Computed values

Crystal & Space group & measured & Theory & Frequency of the highest polar LO mode [1/cm] \\
\hline
CeCuS2 & P21/c, no. 14 & - & r2SCAN and PBEsol+U & 307 \\
MgSe & R3m, no. 160 & - & r2SCAN and r2SCAN+rVV10 & 346 \\
Cd3SeS2 & Fdd2, no. 43 & - & r2SCAN and r2SCAN+rVV10 & 297 \\
BaDy2CuO5 & Pnma, no. 62 & - & r2SCAN and PBEsol+U & 610 \\
AgMnAs2O7 & C2, no. 5 & - & r2SCAN+U and HSE06 & 933 \\
melilite-type Gd2Be2GeO7 & - & - & r2SCAN and HSE06 & 1019 \\
Ca4Ta6O19 & I23, no. 197 & - & r²SCAN & 818 \\
YSiBO5 & P31, no. 144 & - & r²SCAN & 1170 \\
SrCaHf2O6 & Pmc21, no. 26 & - & r²SCAN & 778 \\
MgZnRhO4 & Imma, no. 74 & - & PBEsol+U & 678 \\
CoCN2 & P63/mmc, no. 194 & - & r2SCAN and HSE06 & 2246 \\
tetragonal zircon BiVO4 & I41/amd & - & r²SCAN & 928 \\
rock salt NaBr & - & zone-centre LO phonon = 207 cm⁻¹ (derived from TO frequency and measured dielectric constants, Lyddane-Sachs-Teller relation) & r2SCAN and r2SCAN+rVV10 & 214 \\
YAgSe2 & P-421m, no. 113 & - & r²SCAN & 227 \\
FeAlO3 & R-3 & - & r2SCAN+U and HSE06 & 782 \\
BiSiSe3 & R-3 & - & r2SCAN and r2SCAN+rVV10 & 423 \\